Simulation summary

According to HSE, PdBaO2 in P4/mmm has a formation energy per atom of -1.63 eV/atom.

At the r²SCAN level, KInSn2 in P212121 shows a formation energy per atom of -0.28 eV/atom.